Calculated properties

Calculations on Pb$_2$SeSn$_2$Te$_3$ (Cm, no. 8) with PBEsol yield a V/N of 31.0 Å^3/atom. With HSE06, we obtain for Si$_{\mathrm{Ge}}$ in Ge$_2$Ni$_2$Zr (I4/mmm, no. 139) (on 1 of 10 sublattice sites) an electronic DOS in a window of about ±0.4 eV centered on the Fermi energy of 0.391 states/eV per atom. Calculations on the (11-20) surface of Ti2In2N (R-3m) (6.2 Å film) with AM05 yield an electronic DOS in a window of about ±0.2 eV centered on the Fermi energy of 0.638 states/eV per atom. With LDA, we obtain for Ca2Ni3AlSi4 (P-4m2) an electronic DOS in a window of about ±0.4 eV centered on the Fermi energy of 0.407 states/eV per atom. With HSE06, we obtain for a (001) slab of Pt$_3$Si (Pnma, no. 62) (d$_{slab}$ = 13.8 Å) an electronic DOS in a window of about ±0.2 eV centered on the Fermi energy of 0.300 states/eV per atom. With r2SCAN, we obtain for Ge$_{\mathrm{Sn}}$ (site 1 of 2) in AgCu$_4$Ni$_8$Sn$_3$ (Pmmm, no. 47) (on 1 of 6 sublattice sites) a substitution energy E$_{sub}$ of -0.31 eV. With LDA, we obtain for a sheet of Mo4Te5Se2S (remark: doubtful) an ionization energy of 5.24 eV. With r2SCAN, we obtain for O$_{\mathrm{S}}$ in As$_2$STi$_5$ (Pbam, no. 55) (on 1 of 4 sublattice sites) a substitution energy E$_{sub}$ of -1.83 eV. Calculations on Sr$_{\mathrm{Ca}}$ in CaCo$_3$Ga$_2$ (P6/mmm, no. 191) (on 1 of 6 sublattice sites) with PBEsol yield an electronic DOS in a window of about ±0.4 eV centered on the Fermi energy of 1.108 states/eV per atom, a spin polarization ratio near the Fermi energy of -53.62 %, a net μ$_{spin}$ per cell of 13.06 μB and a largest local magnetic moment (spin contribution) of 0.821 μB. Calculations on Ga8TeSe3S4 (Cm) with r²SCAN+D3(BJ) yield an a-axis length of 32.79 Å, a b-axis length of 3.713 Å, a c lattice constant of 6.406 Å and a cell angle beta (conventional cell) of 101.2 °. Calculations on Sn$_{\mathrm{Se}}$ in cadmoselite (cadmium selenide) (on 1 of 18 sublattice sites) with LDA (remark: doubtful: the moment doesn't fit the electron count, so bands are partly filled on this k-mesh) yield a net μ$_{spin}$ per cell of 2.25 μB and a largest local magnetic moment (spin contribution) of 0.497 μB. Calculations on a (101) slab of Co$_8$Sn (I4/mmm, no. 139) (d$_{slab}$ = 9.7 Å) with r2SCAN yield a surface energy γ of 2.08 J/m2.